| crystal | symmetry | case | functional | remark | result |
|---|---|---|---|---|---|
| Zn<sub>2</sub>Au<sub>2</sub>YMg | #164 | - | HSEsol | - | calculated band gap 0.00 eV |
| Rh<sub>3</sub>PdLa<sub>4</sub> | #8 | - | r²SCAN | - | density of states within about 0.4 eV of the Fermi level 0.459 states/eV per atom; shear modulus (Hill average) 18.68 GPa; Young's modulus (Hill average) 51.92 GPa; energy of mixing from LaRh and LaPd in the Cmcm structure -16.25 meV/atom; Poisson's ratio (Hill average) 0.390; longitudinal speed of sound in a polycrystal 3.514 km/s |
| K<sub>2</sub>NH<sub>5</sub> | #8 | - | HLE17 | doubtful | hole mass (harmonic mean over directions) 4.870 m_e |
| MgCd4Se5 | Cm | - | GGA-PBEsol | - | mean electron effective mass 0.08 m_e |
| perovskite InLaO<sub>3</sub> | - | S<sub>O</sub> (4-fold site), site fraction 1/24 | HSE | - | calculated widest gap near the Fermi level 3.979 eV; calculated gap between filled and empty levels 3.979 eV |
| InAgRbCl<sub>6</sub>(100) surface | #5 | film thickness 10.4 Å | r²SCAN | - | surface energy 0.14 J/m2 |
| NiLa<sub>2</sub>N<sub>2</sub> | #139 | C<sub>N</sub>, site fraction 1/10 | OFR2 | doubtful: it includes the strain energy of another functional's geometry | substitution energy 2.88 eV |
| In<sub>2</sub>Sc<sub>6</sub>O | #225 | V<sub>Sc</sub><sup>0</sup>, relative to the pure elements, supercell of 36 atoms | DFT-LDA | doubtful: it includes the strain energy of another functional's geometry | formation energy 1.76 eV |
| SnIn<sub>3</sub>Pt<sub>2</sub>Ca<sub>2</sub> | #8 | Na<sub>Ca</sub> (next to 8 In, 3 Pt and 2 Sn), site fraction 1/8 | HSE | - | density of states within about 0.4 eV of the Fermi level 0.309 states/eV per atom |
| NbBiBa<sub>2</sub>O<sub>6</sub>(010) surface | #12 | film thickness 12.0 Å | r²SCAN | - | ionization energy 5.26 eV |
| SnMo<sub>2</sub>WS<sub>8</sub> | #187 | Se<sub>S</sub> (site 1 of 4), site fraction 1/24 | HSE06+D3(BJ) | - | substitution energy 0.47 eV |
| RhZr<sub>6</sub>Sb<sub>2</sub> | #157 | H<sub>i</sub><sup>0</sup>, 27-site supercell | r²SCAN | - | largest shift of a host atom 0.040 Å |